DFT results

| Compound | Symmetry | Theory | Calculated bandgap energy [eV] |
|---|---|---|---|
| MoSi8Ti3 | No. 10 | DFT (PBE) | 0.00 |